Computed values

r²SCAN predicts that GeNb3S6 (P63/mcm) has a reflectance at 450 nm of 38 %, a reflectance at 550 nm of 40 %, a reflectance at 633 nm of 40 % and a reflectance at 650 nm of 39 %.

r²SCAN predicts that ScMgPd14 (P4/mmm) has a reflectance at 450 nm of 58 %, a reflectance at 550 nm of 62 %, a reflectance at 633 nm of 65 % and a reflectance at 650 nm of 65 %.

r²SCAN predicts that ZnZr6N4 (No. 63) has a reflectance at 450 nm of 51 %, a reflectance at 550 nm of 54 %, a reflectance at 633 nm of 57 % and a reflectance at 650 nm of 58 %.

r²SCAN predicts that Li6CdTl5 (Immm) has a reflectance at 450 nm of 84 %, a reflectance at 550 nm of 87 %, a reflectance at 633 nm of 90 % and a reflectance at 650 nm of 90 %.

r²SCAN predicts that Sr2Mg4SnGe3 (P-4m2) has a reflectance at 450 nm of 52 %, a reflectance at 550 nm of 43 %, a reflectance at 633 nm of 39 % and a reflectance at 650 nm of 38 %.

r²SCAN gives LaCu3Si2 (No. 12) a reflectance at 450 nm of 50 %, a reflectance at 550 nm of 49 %, a reflectance at 633 nm of 50 % and a reflectance at 650 nm of 50 %.

r²SCAN predicts that TiRhPtGa (I-4m2) has a reflectance at 450 nm of 53 %, a reflectance at 550 nm of 54 %, a reflectance at 633 nm of 52 % and a reflectance at 650 nm of 51 %.

r²SCAN predicts that Rh8SnGe2 (No. 71) has a reflectance at 450 nm of 64 %, a reflectance at 550 nm of 65 %, a reflectance at 633 nm of 67 % and a reflectance at 650 nm of 67 %.